Computed values

At the ωB97X-D3(BJ) level, gaseous C2F5Cl⁻ (doublet, much stretched, anion of: chloropentafluoroethane) shows a zero-point energy of 0.666 eV, a lowest harmonic frequency of 51 cm-1 and a highest vibrational frequency in the harmonic approximation of 1356 cm-1.
According to r2SCAN+rVV10, TiN(111), with a full layer of O in the places of the next N, after adsorbing 19.4 Cl per nm² (0.93 nm² slab cell) (remark: a rebuilt layer, which a real surface needn't reach; from a provisional projection) has a mean ICOHP of the intact back bonds to N, O before the modification (surface Ti bonded to 1 Cl of the added atoms) of -3.81 eV and a mean ICOHP of the intact back bonds to N, O after the modification (surface Ti bonded to 1 Cl of the added atoms) of -4.51 eV.
According to PBEsol ΔSCF on r2SCAN+rVV10 geometries, a Cl atom (bonded to Ta, and to Hf of the surface; Cl-Ta 2.53 Å, Cl-surface Hf 2.89 Å) of intact adsorbed TaCl5 on OH-terminated m-HfO2(-111) (terminal OH: 2.3 nm⁻², bridging OH: 2.3 nm⁻²) (adsorbed at a surface density of 0.76 × 10¹⁴ per cm²) (remark: not checked against measurements; a bond of the surface opens) has a Cl 2p3/2 CLS (ref. Cl bonded to Ta in TaCl5 gas, heavy-neighbour distance 2.32 Å) of -1.80 eV.
At the HSE06 on r2SCAN geometries level, zirconium-doped R3m InGaZnO4 with a dopant concentration of 3.1×10²¹ cm⁻³ (25% of the indium sites) (ordered uncharged dopants in a crystal with separate gallium and zinc layers, r2SCAN-optimized lattice of the undoped material, spin-orbit effects ignored) (remark: not checked against measurements) shows an EF relative to the CB edge (undoped host, equal number of excess electrons, jellium countercharge) of 2.116 eV.
According to RPBE on r2SCAN geometries, the recoil ejection of Cl from the surface of Cl-modified Mo(110) (3.6 Cl nm⁻² added to the bare surface) (0.84 nm² slab at 0 K, outermost Cl launched along the outward normal, 3 bonds to substrate Mo) (remark: the same calculation in r2SCAN missed its lab check on differences between elements' cohesive energies) has a neutral Cl removal energy at frozen geometry of 3.97 eV.
At the RPBE on r2SCAN+rVV10 geometries level, isolated platinum atom on a free-standing hexagonal BN monolayer with a single nitrogen vacancy (remark: the same calculation in r2SCAN+rVV10 missed its lab check) shows a binding energy at the most stable site, relative to the free atom (positive = bound) of 6.20 eV, an energy at the top of the pass-through barrier, relative to the atom far from the sheet of -2.06 eV, an energy of the most strongly bound site measured from the adatom state on the pristine sheet of -5.17 eV and an energy difference between the penetration transition state and an adatom on the pristine sheet, positive if the transition state is higher of -1.03 eV.
At the r2SCAN+rVV10 level, H2O adsorbed on a full inhibitor layer of butylphosphonic acid (bound by BuPO3H2 + OH* → PC4H10O3* + H2O; 4.5 per nm²) on hydroxylated m-ZrO2(-111) with 4.5 × 10¹⁴ bridging OH/cm² (in-plane cell area 1.33 nm²) (remark: the reference surface relaxed to a lower form) shows a shortest adsorbate–surface H–O distance (H of the adsorbate, O of the surface) of 2.05 Å and a q_Bader of the adsorbed molecule of -0.01 e.
According to B3LYP-D4/C-PCM with no outer waters, the aqueous species Y(C2H4NO2)(H2O)6²⁺ (dodecahedral, singlet, ligand bound by 1 amine N and 1 carboxyl O; ligand, in any protonation state: glycinate) has an internuclear distance between the most positively charged H and the O bonded to it of 0.970 Å, a ZPVE of 561.2 kJ mol⁻¹ and an Y coordination number of 8.